Formula, Symmetry, Case, Functional, Remark, Result
zirconium sulfide Zr5S4, I4/m, -, DFT-PBEsol, -, DOS within ~0.4 eV of EF 0.660 states/eV per atom
Pu-Ta-Rh compound Pu2TaRh9, P-3m1, "(0001) facet, 20.4 Å slab", DFT-PBEsol, -, surface formation energy 2.03 J/m²
lead ruthenium bismuth oxide Pb2RuBiO6, P21/c, "(001) facet, 4.2 Å slab", DFT (LDA), not the ground state; doubtful: it includes the strain energy of another functional's geometry, surface formation energy 1.05 J/m²
VSiC2, P3m1, "neutral native vanadium interstitial, 48-atom host supercell", DFT-r2SCAN, -, maximum host-atom displacement Δr_max 1.309 Å
La-Ir-Cu-Al compound La2Ir3CuAl4, C222, -, DFT-HSE06, -, DOS within ~0.4 eV of EF 0.568 states/eV per atom
lanthanum yttrium scandium telluride La2Y3ScTe6, P-1, "neutral scandium on the yttrium site (site 1 of 2), 36-atom host supercell", DFT (LDA), -, DOS within ~0.4 eV of EF 0.709 states/eV per atom
Nb5S2, I4/mmm, "(110) surface, 4.7 Å film", DFT-r2SCAN, -, surface formation energy 1.58 J/m²
titanium telluride Ti5Te4, I4/m, "(110) facet, 7.1 Å slab", r2SCAN+SOC, doubtful: it includes the strain energy of another functional's geometry, surface formation energy 0.39 J/m²
silver(I) selenate (Ag2SeO4), Fddd, "(001) facet, 6.3 Å slab", DFT-HSE06, -, computed band-gap energy 3.12 eV
magnesium gallium nitride Mg6Ga2N, Fm-3m, "(111) facet, 14.9 Å slab", DFT-r2SCAN, -, surface formation energy 0.77 J/m²
V-Cr-Fe-Pt compound VCrFe4Pt18, I4/mmm, -, PET-OMat-S (machine-learned potential), not the ground state, volume 14.9 Å³ per atom
Nb2CSSe, P3m1, "sheet, 3 layers", r2SCAN+rVV10, -, DOS within ~0.2 eV of EF 0.228 states/eV per atom